Computed values

* Mn2Ni3Ag [P4/mmm, #123]: PET-OMat-S (machine-learned potential) elastic stiffness coefficient c44 92.95 GPa, Poisson's ratio (Hill) 0.368
* Rb2BeO2 [I4/mmm], on the lattice of K2BeO2: HSEsol calculated smallest valence-to-conduction band gap at the same k-point 4.404 eV